DFT results

compound & space group & system & functional & D(E) averaged from about 0.2 eV below to about 0.2 eV above E$_{F}$ [states/eV per atom] & spin polarization near the Fermi level [%] & largest atomic spin magnetic moment [μB] \\
\hline
tetragonal intermetallic CrRh (110) surface & P4/mmm, no. 123 & d$_{slab}$ = 5.5 Å & r²SCAN & 1.267 & 50.87 & 3.592 \\